{"compound": "OH-terminated amorphous SiO2 (4.1 OH nm⁻²)", "system": "(1,3-cyclohexadiene)(p-cymene)ruthenium adsorbed on a full inhibitor layer of (dimethylamino)trimethylsilane (bound by SiMe3(NMe2) + H* → SiC3H9* + C2H7N; 2.8 per nm²), A = 1.45 nm² per cell", "method": "HSE06-D3(BJ)//r²SCAN+rVV10", "remark": "not checked against measurements; one patch of a glass that a learned potential made; the slab has a lower form", "adsorption energy of the intact molecule, negative when bound [eV]": -0.73}
{"compound": "amorphous InGaZnO4 with 6.9 OH per nm²", "system": "reaction O-H* + O-GaMe2* → (O)2GaMe* + CH4 (later ligand exchange; following O-H* + GaMe3 → O-GaMe2* + CH4; the grafted Ga is bonded to two O of the surface), 1.16 nm² cell", "method": "r²SCAN+rVV10", "remark": "one patch of a glass that a learned potential made; other bonds change too", "r(Ga-O), bond formed, in the product geometry [angstrom]": 1.82}
{"compound": "bare Ru(0001) surface", "system": "reaction FC6H4NH2 → C6H5FN* + H* (by C-H scission), at a gas pressure of 10 Pa, in a 1.01 nm² simulation cell", "method": "transition-state theory on rev-vdW-DF2//r²SCAN+rVV10", "remark": "this method missed its lab check on sticking probabilities", "Arrhenius activation energy referenced to the adsorbed state at 250 °C [eV]": 0.75, "log10(k/s⁻¹) from the adsorbed state at 250 °C": 6.0, "decadic logarithm of the reverse reaction rate constant, k in s⁻¹, at 250 °C": 7.8, "log10 of the reaction probability per surface collision at 250 °C": 0.0}
{"compound": "OH-terminated amorphous HfO2 (6.7 OH nm⁻²)", "system": "reaction O-H* + HfCl4 → O-HfCl3* + HCl at a full inhibitor layer of pyrrole (bound by pyrrole + OH* → C4H4N* + H2O; 3.3 per nm²), less one molecule per cell,, A = 1.19 nm² per cell", "method": "HSE06-D3(BJ)//r²SCAN+rVV10", "remark": "not checked against measurements; one patch of a glass that a learned potential made", "transition-state level, with the zero of energy at the separated reactants [eV]": -1.00, "activation barrier from the adsorbed state [eV]": 1.48, "E_TS(inhibited) − E_TS(uninhibited), each at its best site [eV]": 0.76, "E(adsorbed products) − E(separated reactants) [eV]": -1.20, "reaction energy to the fully separated products, referenced to the separated reactants [eV]": -0.97}